MoWO5 (Amm2); r²SCAN; density of states within about 0.2 eV of the Fermi level: 0.289 states/eV per atom
BaSrNbZrO6 (#47); PBEsol; volume: 14 Å³ per atom
Sc2O2Te (#139); r²SCAN; theoretical smallest direct gap: 2.032 eV
Mg2ZnO3 (P-3m1), -3.6% uniaxial strain along [0001]; PBE; energy relative to the unstrained cell: 11.47 meV/atom; uniaxial stress, positive in tension: -10.08 GPa
Sn3C2Ge (Imm2); optB88-vdW; volume: 21 Å³ per atom
FeIrP (#38), -1% isotropic strain within the (001) plane; PET-OMat-S (machine-learned potential); energy relative to the unstrained cell: 1.815 meV/atom; mean in-plane stress, positive in tension: -2.301 GPa
Mo2NbN3 (P-6), on the lattice of Ta2NbN3; r²SCAN; mean distance to the nearest neighbour: 2.056 Å; mean distance from the Mo site to its first shell of neighbours: 2.117 Å
CoSbS (P213), -1.5% uniaxial strain along [001]; PBE (remark: doubtful); hole mass (harmonic mean over directions): 0.503 m_e